Calculations on Cl on Si's site in diamond cubic Si (Fd-3m) (net spin 0 μB at charge +1 and 1 μB at charge 0) with DFT-r2SCAN (remark: the spin is unsure; may be a broken-symmetry spin state; such values missed their lab check) yield an E(q = +1, Req of q = 0) − E(q = +1, Req of q = +1) of 0.11 eV, a S (q = +1, from the q = 0 geometry) of 7.6, an effective mode energy in charge state +1, one-dimensional +1/0 configuration coordinate of 15 meV, an E(q = 0, Req of q = +1) − E(q = 0, Req of q = 0) of 0.09 eV, a S (q = 0, from the q = +1 geometry) of 4.8 and an effective mode energy in charge state 0, one-dimensional +1/0 configuration coordinate of 18 meV.
Calculations on a P-for-O substitution in alpha-quartz SiO2 (P3221, No. 154) (net spin 0 μB at charge +3 and 1 μB at charge +2) with DFT-HSE06 (remark: it has rearranged away from the named sites; one charge is never the lowest (negative U); a lower electronic state was found; an unsure charge correction; such values missed their lab check) yield an E(q = +3, Req of q = +2) − E(q = +3, Req of q = +3) of 1.97 eV and an E(q = +2, Req of q = +3) − E(q = +2, Req of q = +2) of 2.66 eV.
Calculations on Se on O's site in monoclinic HfO2 (P21/c) (on the O site with 3 Hf neighbours at a mean 2.08 Å, net spin 0 μB at charge 0 and 1 μB at charge -1) with DD-r2SCAN (remark: such values missed their lab check) yield an E(q = 0, Req of q = -1) − E(q = 0, Req of q = 0) of 1.02 eV, a S (q = 0, from the q = -1 geometry) of 28, an effective mode energy in charge state 0, one-dimensional 0/-1 configuration coordinate of 30 meV and an effective mode energy in charge state -1, one-dimensional 0/-1 configuration coordinate of 27 meV.
With DFT-HSE06, we obtain for Ni on Si's site in 4H-SiC (P63mc) (on the hexagonal site of Si, net spin 3 μB at charge -1 and 2 μB at charge -2) (remark: such values missed their lab check) an E(q = -1, Req of q = -2) − E(q = -1, Req of q = -1) of 0.30 eV, a S (q = -1, from the q = -2 geometry) of 4.1, an effective mode energy in charge state -1, one-dimensional -1/-2 configuration coordinate of 63 meV, an E(q = -2, Req of q = -1) − E(q = -2, Req of q = -2) of 0.30 eV, a S (q = -2, from the q = -1 geometry) of 4.1 and an effective mode energy in charge state -2, one-dimensional -1/-2 configuration coordinate of 63 meV.